amorphous SiO2 with a surface OH density of 4.1 nm⁻², etch step (*O)3SiF + SF4(g) → (*O)2SiF2 + *OSF3 (SF4 breaking the Si-O back bond), cleavage of the 1.60 Å bond of the Si initially coordinated by F at 1.58 Å and O at 1.60, 1.61 and 1.63 Å, cell area 1.45 nm² by transition-state theory on HSE06-D3(BJ)//r2SCAN+rVV10 with a CCSD(T) cluster correction (remark: r2SCAN+rVV10 missed its lab check on barriers; one patch of a glass that a learned potential made; one site of one small amorphous model; the reference surface relaxed to a lower form; the surface is metastable, as it has a lower form) → log10 of the rate of crossing the barrier in s⁻¹ (from the gas at 1 Torr, per free site, 25 °C) -9.4, log10 of the rate of crossing the barrier in s⁻¹ (from the gas at 1 Torr, per free site, 250 °C) -5.1, log10 of the rate of crossing the barrier in s⁻¹ (from the gas at 1 Torr, per free site, 600 °C) -2.7, log10 of the rate constant of crossing the barrier in s⁻¹ (from the adsorbed state, 25 °C) -6.0, log10 of the rate constant of crossing the barrier in s⁻¹ (from the adsorbed state, 250 °C) 1.5, log10 of the rate constant of crossing the barrier in s⁻¹ (from the adsorbed state, 600 °C) 5.5
rutile TiO2 with 1 Ti replaced by Al and 1 O by F in a supercell of 8 formula units, Cm symmetry, lowest in energy of the configurations tested, zero-stress cell, axes as in ideal rutile (a ≤ b), single domain at constant strain and 0 K by LDA (remark: the same calculation in r2SCAN+rVV10 missed its lab check; undoped rutile TiO2 comes out much too soft) → permittivity between fields of ±1 MV/cm (along c) 108, polarization induced by 1 MV/cm (along c, in the stiffer sense) 9.15 μC/cm², energy density stored at 1 MV/cm (along c, in the stiffer sense) 4.38 J/cm³, polarization induced by 1 MV/cm (along c, in the softer sense) 9.83 μC/cm², energy density stored at 1 MV/cm (along c, in the softer sense) 4.83 J/cm³
2H-MoS2 (P63/mmc), Zr on Mo's site, with the pure elements as reservoirs by rev-vdW-DF2 with HSE06 band edges (remark: not checked against measurements) → formation energy with Fermi level in mid gap -1.10 eV, most stable charge with Fermi level in mid gap -2 e
tetragonal SrTiO3(001) exposing a bare TiO2 surface plane, etch step *OH + *OH → *O + H2O(g) (H2O forming from OH and a neighbouring OH; once the site has reacted with 2 HBr), surface area of 1.21 nm² per cell by HSE06-D3(BJ)//r2SCAN+rVV10 (remark: not checked against measurements; a better way to the gas may need less) → desorption energy of the gaseous product 1.24 eV
Si(111) surface with each topmost Si atom capped by a single CH3, etch step (*Si)3Si(CH3) + H2O(g) + H2O(g) → (*Si)2Si(CH3)(OH) + *SiH + H2O(g) (H2O breaking the Si-Si back bond, with a second H2O as the proton's relay), simulation cell of 1.15 nm² by HSE06-D3(BJ)//r2SCAN+rVV10 (remark: r2SCAN+rVV10 missed its lab check on barriers; a higher saddle may lie on the way; the saddle covers only a later part of the step) → activation barrier (from the adsorbed state) 3.78 eV, transition-state energy (relative to the separated reactants) 3.33 eV
a shorted capacitor of tetragonal (P4mm) BaTiO3 (001) between Au(001) electrodes, 17 cation planes thick, ending in TiO2, fcc Au strained to fit the film, abrupt single-domain model by PBEsol with a finer k-mesh on r2SCAN+rVV10 geometries (remark: the same calculation in HSE06 missed its lab check; sensitive to the k-mesh; carriers spilled into the film in r2SCAN+rVV10, so barriers and fields reflect a pinned band edge, not the interface) → electron barrier (interface that the polarization points away from) -0.04 eV, electron barrier (interface that the polarization points toward) -0.25 eV, hole barrier (interface that the polarization points away from) 1.84 eV, hole barrier (interface that the polarization points toward) 2.05 eV
S at the hcp Ru Σ7 (21-30)[0001] symmetric tilt GB, interstitial site of lowest energy, 1 impurity atom per 0.61 nm² by r2SCAN (remark: this method missed its lab check) → segregation energy from a substitutional site in bulk Ru (negative if bound) -2.29 eV
Ge–N bond-breaking reaction of Ge(OH)3-NH2 (a cluster representing an oxidized germanium nitride surface) with F⁻ in water, 3 added explicit waters, c(etchant) = 1 mol/L, along the associative path by r2SCAN-D4/SMD//B3LYP-D4 (remark: this method missed its lab check) → Gibbs energy of the reactant complex relative to the separated reactants (25 °C) 7.8 kJ/mol, Gibbs energy of the first transition state relative to the separated reactants (Ge-F forms, 25 °C) 21.5 kJ/mol, Gibbs energy of the first intermediate relative to the separated reactants (adduct, 25 °C) 4.1 kJ/mol, Gibbs energy of the second transition state relative to the separated reactants (H transfer, 25 °C) 18.2 kJ/mol, Gibbs energy of the second intermediate relative to the separated reactants (adduct, 25 °C) 12.4 kJ/mol, Gibbs energy of the third transition state relative to the separated reactants (H transfer, 25 °C) 10.9 kJ/mol
interstitial H in amorphous In-Ga-Zn oxide (In:Ga:Zn = 2:2:1), charge -1, as a hydroxyl whose O is bonded to Ga at 1.86 Å, In at 2.15 Å, with the next O 2.1 Å from H by r2SCAN (remark: a learned potential made the glass; this method's wavenumbers just missed their lab check) → harmonic O-H stretch wavenumber 3455 cm-1, O-H bond length 0.980 Å, Bader charge of H 0.61 e
melt-quenched amorphous InGaZnO4 (quench rate 3 K/ps), O atom (bonded to 3 In and 1 Zn; 3.13 Å from the defect) at an O vacancy (charge +2; the missing O was bonded to 1 In, 1 Ga and 2 Zn; nearest metals Ga at 1.9 Å, In at 2.1 Å, Zn at 2.5 Å, Zn at 2.5 Å and In at 3.7 Å) by HSE06 on r2SCAN geometries (remark: such values missed their lab check; a learned potential made the glass) → quadrupole coupling C_Q of ¹⁷O 1.57 MHz
Co (P63/mmc), randomly placed interstitial C atoms, 3.1 per 100 lattice sites, begun with parallel moments by PBEsol → root-mean-square displacement of the atoms from their lattice sites 0.05 Å, largest principal strain against the perfect crystal at equal volume (in any cell, uncertain by up to 2 points) 0.1 %, mean number of Co neighbors of an interstitial 6
hydroxylated α-Al2O3(0001), with 15.3 bridging OH per nm², intact adsorbed InEt3, coverage 0.73 per nm² by r2SCAN on r2SCAN+rVV10 geometries → shift of the vacuum level by the adsorbate (relative to the adsorbate-free surface) 0.50 eV
gas-phase dissociative ionization e⁻ + Al(OEt)2 → Al(OEt)⁺ + OEt + 2 e⁻ by PBE0-D3(BJ)//ωB97X-D3(BJ) (remark: not checked against measurements; a structure keeps a stray imaginary mode) → thermochemical threshold energy at 0 K 11.18 eV
the gas-phase dissociative electron attachment e⁻ + GeF4(SMe2) → GeF4⁻ + Me2S by ωB97M-V//ωB97X-D3(BJ) (remark: not checked against measurements) → thermochemical threshold energy at 0 K -1.03 eV
BaMg2Si2 (I4/mmm, #139), structure optimized with r2SCAN by PBEsol → product ρλ of resistivity and mean free path (constant mean free path, along a) 42.1 ×10⁻¹⁶ Ω m², product ρλ of resistivity and mean free path (constant mean free path, along c) 42.3 ×10⁻¹⁶ Ω m², product ρλ of resistivity and mean free path (constant mean free path, from the conductivity's mean over directions) 42.2 ×10⁻¹⁶ Ω m²
amorphous oxide of In and Ga in the atomic ratio 1:5, Ga atom (bonded to 4 O; to 5 O without the defect; 2.36 Å from the defect) at an O vacancy holding one H (charge +1; as H on metal; the missing O was bonded to 1 In and 3 Ga; nearest metals Ga at 2.0 Å, In at 2.3 Å, Ga at 2.4 Å, Ga at 2.9 Å and In at 3.6 Å) by HSE06 on r2SCAN geometries (remark: such values missed their lab check; a learned potential made the glass) → quadrupole coupling C_Q of ⁷¹Ga 23.0 MHz
the gas-phase ligand exchange PtCl2(CO)2 + SiH3N(CH3)2 → Pt(N(CH3)2)Cl(CO)2 + SiH3Cl by transition-state theory with Eckart tunneling on PW6B95-D3(BJ)//ωB97X-D3(BJ) (remark: not checked against measurements) → log10 of the rate constant in cm³ molecule⁻¹ s⁻¹ (100 °C, high-pressure limit) -23.7, log10 of the rate constant in cm³ molecule⁻¹ s⁻¹ (200 °C, high-pressure limit) -22.2, log10 of the rate constant in cm³ molecule⁻¹ s⁻¹ (300 °C, high-pressure limit) -21.2, log10 of the rate constant in cm³ molecule⁻¹ s⁻¹ (400 °C, high-pressure limit) -20.5
wurtzite AlN (P63mc), W on Al's site, charge +1, 2 unpaired electrons, no free-carrier scattering, 1e20 defects/cm³, averaged over directions by PBEsol (partly with r2SCAN force constants) + T-matrix and Boltzmann transport (remark: the same calculation in r2SCAN missed its lab check on dopants that give free carriers; the defect's scattering is probably a little low; leaves out scattering by the defect's spin or reorientation) → lattice thermal conductivity at 300 K (free paths limited by boundaries to 20 nm) 27.0 W/(m K), lattice thermal conductivity at 300 K (free paths limited by boundaries to 100 nm) 52.0 W/(m K), lattice thermal conductivity at 300 K (free paths limited by boundaries to 1000 nm) 72.7 W/(m K)
SiH2Br2* → SiHBr2* + H* on the Si-terminated tetragonal MoSi2(112) surface by optB88-vdW//rev-vdW-DF2 (remark: not checked against measurements) → reaction energy (each species adsorbed separately) -1.20 eV
HCHO adsorbed on Al/Ir-terminated IrAl(110) by detailed balance with unit sticking on rev-vdW-DF2 (remark: this method missed its lab check on binding energies) → log10 of the desorption rate constant in s⁻¹ (200 °C) 4.0, log10 of the desorption rate constant in s⁻¹ (300 °C) 6.4, log10 of the desorption rate constant in s⁻¹ (400 °C) 8.0
the reaction Mo(NH2)F* + H* → Mo(NH2)* + HF* on Mo/N-terminated β-Mo2N(001) by RPBE//rev-vdW-DF2 (remark: the saddle is only one stage's, and another may be higher; DFT didn't follow the whole path; the top lies below the separated reactants or products) → activation barrier from the separately adsorbed reactants 2.02 eV
gas-phase reaction BiEt3 + NH3 → BiEt2(NH2) + C2H6 by transition-state theory on ωB97M-V//PBE0-D3(BJ) (remark: not checked against measurements; the barrier from the reactants' complex may be much higher) → log10 of the rate per molecule in s⁻¹ under 100 Pa of the co-reactant (200 °C) -17.8, log10 of the rate per molecule in s⁻¹ under 100 Pa of the co-reactant (300 °C) -14.2, log10 of the rate per molecule in s⁻¹ under 100 Pa of the co-reactant (400 °C) -11.7
β-Ga2O3 (C2/m, #12), Nb_Ga, Ga(oct) site, q = +2, N_def = 1×10²⁶ m⁻³, 300 K, relaxation-time approx., no scattering by free electrons or holes by r2SCAN + T-matrix and Boltzmann transport (remark: this method missed its lab check on dopants that give free carriers; the defect's scattering is probably a little low) → phonon frequency (below which 50% of the heat is carried) 2.0 THz, phonon mean free path (below which 50% of the heat is carried) 86 nm
gas-phase dissociation BMeCl⁺ → BCl + CH3⁺ by ωB97M-V//ωB97X-D3(BJ) (remark: not checked against measurements) → dissociation energy at 0 K 5.91 eV
otherwise H-covered 4H-SiC(0001) with bilayer steps, reaction Al(CH3)3(g) → Al(CH3)2* + CH3* (dissociative adsorption) at two neighbouring atoms of a step's edge (bare C and bare C), 2.62 nm² cell by transition-state theory on rev-vdW-DF2//r2SCAN+rVV10 (remark: r2SCAN+rVV10 missed its lab check on barriers; a barrierless path may exist; a lower path may exist; a spin crossing wasn't calculated; its electronic state is in doubt) → log10 of the rate constant of crossing the barrier in s⁻¹ (from the adsorbed state, 1100 °C) 9.3, log10 of the rate constant of crossing the barrier in s⁻¹ (from the adsorbed state, 1350 °C) 9.8
OH⁺ + Ge(OH)3 + 2e⁻ fragmentation channel of gas-phase Ge(OH)4 under electron impact by ωB97M-V//ωB97X-D3(BJ) (remark: not checked against measurements) → thermochemical threshold energy at 0 K 17.40 eV
gas-phase dissociative ionization e⁻ + NiCp(allyl) → NiCp⁺ + allyl + 2 e⁻ by B2GP-PLYP-D3(BJ)//ωB97X-D3(BJ) (remark: not checked against measurements; the double hybrid and the other functionals disagree) → thermochemical threshold energy at 0 K 10.76 eV
amorphous oxide of In and Ga in the atomic ratio 3:1, In atom (bonded to 5 O; to 6 O without the defect; 2.63 Å from the defect) at interstitial H (charge +1; as a hydroxyl; nearest metals In at 2.6 Å, In at 2.7 Å, In at 2.8 Å, In at 2.9 Å and In at 3.0 Å) by r2SCAN (remark: not checked against measurements; a learned potential made the glass; includes a lasting rearrangement of the glass; without the cell's charged background, about 0.2 eV higher per unit of positive charge; with the core hole its sign may differ) → initial-state In 1s binding-energy shift (relative to its element's mean in the defect-free film) 0.55 eV, initial-state In 1s binding-energy shift (relative to the same atom without the defect) -0.06 eV
Mg5Tl2 (Ibam, #72), geometry optimized at the r²SCAN level, axis convention c < a < b by HSE06 + Boltzmann transport with a constant mean free path (remark: the same calculation in r2SCAN missed its lab check) → apparent carrier density from the size of the mean Hall coefficient at 295 K 7.41 ×10²² cm⁻³, Hall mobility at 295 K per nm of mean free path 0.516 cm²/(V s)
thermal ALD of RuSi with [RuCl2(CO)3]2 as the first precursor and SiH4 as the co-reactant on the Ru/Si-terminated (110) face of CsCl-structured RuSi, doses: 10 Pa for 2 s then 100 Pa for 10 s, with 5 s purges by a mean-field microkinetic model on RPBE//rev-vdW-DF2 (worse than guessing on published processes) (remark: this model missed its lab check; growth from the precursor alone may be false; the model has no sink for the precursor's carbon, so any that stays limits growth; some by-products' volatility is assumed; self-limited growth, off the film's composition; the amount may depend on the film's assumed reach) → net Ru growth per cycle (200 °C) 13 atoms/nm², net Si growth per cycle (200 °C) 20 atoms/nm², net Ru growth per cycle (300 °C) 16 atoms/nm², net Si growth per cycle (300 °C) 23 atoms/nm²
HfZrO4 (Pc), vacancy of Zr, net spin 0 μB at charge 0 and 1 μB at charge -1 by HISS (remark: the same atoms are lower as another defect; this method missed its lab check) → transition level above valence band (0/-1) 2.06 eV, transition level below conduction band (0/-1) 4.43 eV
tetragonal P42/nmc HfO2 with Al substituting 6.25% of the cation sites and charge-compensating vacancies on 1.56% of the O sites, film constrained in plane to the (001) net of the polar phase, biaxially strained by +3%, own lowest-energy orientation, alloy modeled by one Hf30Al2O63 SQS by LDA (remark: the same calculation in r2SCAN+rVV10 missed its lab check; the tetragonal cell is distorted, and is tetragonal only on average) → mean static permittivity (at fixed strain) 23.7, static permittivity normal to the film (at fixed strain, with its fourfold axis in the film's plane) 25.5, lowest principal static permittivity (at fixed strain) 17.9, middle principal static permittivity (at fixed strain) 23.5, highest principal static permittivity (at fixed strain) 29.6